With DFT (r2SCAN), we obtain for CaMg5P4 (P-3m1) a nearest-neighbour bond length d(Mg–P) of 2.54 Å and a nearest-neighbour bond length d(Ca–P) of 3.00 Å.
Calculations on Ba3Ca4Sn4 (Immm) with DFT (r2SCAN) yield a Sn–Sn nearest-neighbor distance of 3.04 Å, a nearest-neighbour bond length d(Ca–Sn) of 3.21 Å and a nearest-neighbour bond length d(Ba–Sn) of 3.65 Å.
With DFT (r2SCAN), we obtain for RhIr2Zn5 (No. 139) a nearest-neighbour bond length d(Ir–Zn) of 2.60 Å, a nearest-neighbour bond length d(Rh–Zn) of 2.60 Å and a Zn–Zn nearest-neighbor distance of 2.60 Å.
Calculations on Pd5InBi (P4/mmm) with DFT (r2SCAN) yield a nearest-neighbour bond length d(Pd–Bi) of 2.76 Å, a nearest-neighbour bond length d(Pd–In) of 2.81 Å and a Pd–Pd nearest-neighbor distance of 2.81 Å.
With DFT (r2SCAN), we obtain for Ca8IrPt2 (Cm) a nearest-neighbour bond length d(Ca–Pt) of 2.85 Å and a nearest-neighbour bond length d(Ca–Ir) of 2.92 Å.
Calculations on TiAgZn2 (No. 123) with DFT (r2SCAN) yield a nearest-neighbour bond length d(Ag–Zn) of 2.77 Å and a nearest-neighbour bond length d(Ti–Zn) of 2.78 Å.
With DFT (r2SCAN), we obtain for YSc3 (No. 63) a nearest-neighbour bond length d(Y–Sc) of 3.33 Å and a Sc–Sc nearest-neighbor distance of 3.34 Å.
With DFT (r2SCAN), we obtain for RuAgP (P4/nmm) a nearest-neighbour bond length d(Ru–P) of 2.33 Å and a nearest-neighbour bond length d(Ag–P) of 2.46 Å.
With DFT (r2SCAN), we obtain for Sr2AgSn (Fm-3m) a nearest-neighbour bond length d(Sr–Ag) of 3.44 Å and a nearest-neighbour bond length d(Sr–Sn) of 3.44 Å.
Calculations on K3Ce3TiSe8 (R-3m) with r²SCAN+rVV10 yield a nearest-neighbour bond length d(Ti–Se) of 2.64 Å, a nearest-neighbour bond length d(Ce–Se) of 2.95 Å and a nearest-neighbour bond length d(K–Se) of 3.26 Å.
Calculations on Mn3Cr(PO4)6 (No. 146) with r²SCAN+U yield a nearest-neighbour bond length d(P–O) of 1.51 Å, a nearest-neighbour bond length d(Cr–O) of 1.80 Å and a nearest-neighbour bond length d(Mn–O) of 1.86 Å.
With DFT (r2SCAN), we obtain for AcCoH6 (No. 166) a nearest-neighbour bond length d(Co–H) of 1.52 Å and a nearest-neighbour bond length d(Ac–H) of 2.60 Å.
With DFT (r2SCAN), we obtain for TaNb2Ir (No. 40) a Nb–Nb nearest-neighbor distance of 2.56 Å, a nearest-neighbour bond length d(Ta–Nb) of 2.57 Å and a nearest-neighbour bond length d(Ta–Ir) of 2.87 Å.
With DFT (r2SCAN), we obtain for ScNbO4 (No. 15) a nearest-neighbour bond length d(Nb–O) of 1.86 Å and a nearest-neighbour bond length d(Sc–O) of 2.14 Å.
With r²SCAN+rVV10, we obtain for C8H9IO2 (No. 36) a nearest-neighbour bond length d(C–H) of 1.08 Å, a nearest-neighbour bond length d(C–O) of 1.35 Å, a C–C nearest-neighbor distance of 1.39 Å and a nearest-neighbour bond length d(C–I) of 2.09 Å.
Calculations on NiP2O7 (P21) with r²SCAN+U yield a nearest-neighbour bond length d(P–O) of 1.51 Å and a nearest-neighbour bond length d(Ni–O) of 1.85 Å.
Calculations on Ni with DFT (r2SCAN) yield a Ni–Ni nearest-neighbor distance of 2.46 Å.
Calculations on Fr2NaGaF6 (No. 166) with DFT (r2SCAN) yield a nearest-neighbour bond length d(Ga–F) of 1.90 Å, a nearest-neighbour bond length d(Na–F) of 2.32 Å and a nearest-neighbour bond length d(Fr–F) of 3.16 Å.
With DFT (r2SCAN), we obtain for Hf2ZrCo2Si3 (No. 63) a nearest-neighbour bond length d(Co–Si) of 2.25 Å, a nearest-neighbour bond length d(Zr–Si) of 2.67 Å and a nearest-neighbour bond length d(Hf–Si) of 2.72 Å.
Calculations on Sr2IrPdGa4 (No. 38) with DFT (r2SCAN) yield a nearest-neighbour bond length d(Ir–Ga) of 2.55 Å, a nearest-neighbour bond length d(Pd–Ga) of 2.59 Å, a nearest-neighbour bond length d(Sr–Ir) of 3.05 Å and a nearest-neighbour bond length d(Sr–Pd) of 3.06 Å.
Calculations on C16H10Fe4O12S4 (No. 2) with r²SCAN+rVV10 yield a nearest-neighbour bond length d(H–C) of 1.09 Å, a nearest-neighbour bond length d(C–O) of 1.14 Å, a nearest-neighbour bond length d(Fe–C) of 1.76 Å, a nearest-neighbour bond length d(C–S) of 1.83 Å and a S–S nearest-neighbor distance of 2.12 Å.
With DFT (r2SCAN), we obtain for Mn3Ga (No. 225) a nearest-neighbour bond length d(Mn–Ga) of 2.67 Å and a Mn–Mn nearest-neighbor distance of 2.67 Å.
With DFT (r2SCAN), we obtain for Ti4GeSe8 (R-3m) a nearest-neighbour bond length d(Ti–Se) of 2.56 Å and a nearest-neighbour bond length d(Ge–Se) of 2.72 Å.
With DFT (r2SCAN), we obtain for Hf3Ga2Sb (No. 57) a Ga–Ga nearest-neighbor distance of 2.63 Å, a nearest-neighbour bond length d(Hf–Ga) of 2.72 Å and a nearest-neighbour bond length d(Hf–Sb) of 2.92 Å.